| crystal | case | functional | remark | areal number density of film Sc to electrode Al contacts [per nm²] | d<sub>min</sub>(Sc_film–Al_electrode) [Å] | average length of interfacial contacts between Sc atoms of the film and Al atoms of the electrode [Å] |
|---|---|---|---|---|---|---|
| short-circuited RuAl(001)/Ga<sub>0.67</sub>Sc<sub>0.33</sub>N(0001)/RuAl(001) capacitor with a wurtzite film and Ru-terminated electrodes | 8 cation planes thick, ordered alloy with zigzag chains of the rarer cation, CsCl-type RuAl strained to fit the film, single domain, at the interface that the polarization points toward | r2SCAN+rVV10 | not checked against measurements; an interface reacted | 1.2 | 3.38 | 3.38 |